Computed values

polar orthorhombic hafnium oxide (Pca2₁, No. 29), aluminum-tantalum pair (Al_Hf–Ta_Hf), charge +1, spin 1/2, about C1 symmetry, nucleus: Hf with 7 O at 2.02 to 2.46 Å, 2.46 Å from the atom with the most spin by HSE06 (remark: the electron may be partly the host's own; the isotropic part lacks core polarization) → Hf-177 isotropic HFCC -9.02 MHz, ¹⁷⁷Hf dipolar HFC A_dip (A∥ = A_iso + 2A_dip) 0.31 MHz